{"compound": "Sc3OsC4", "space_group": "Immm", "method": "GGA-PBE", "energy of formation [eV/atom]": -0.4}
{"compound": "TlScSe2", "space_group": "P63/mmc", "method": "r2SCAN+rVV10", "energy of formation [eV/atom]": -1.5}
{"compound": "NiI4", "space_group": "C2/m", "method": "HSE", "calculated band gap [eV]": 0.7}
{"compound": "NaLaTiReO6", "space_group": "P21", "method": "HSE", "volume [Å³/atom]": 12}